{"compound": "Sc8Te3", "space_group": "C2/m, #12", "system": "(001) surface, terminated by 2 Sc over Te and, on the other side, terminated by Te over Sc and ScTe", "method": "r²SCAN", "mean surface excess energy per unit area [J m-2]": 0.94, "directionally averaged mean tensile surface stress f [N/m]": 0.3}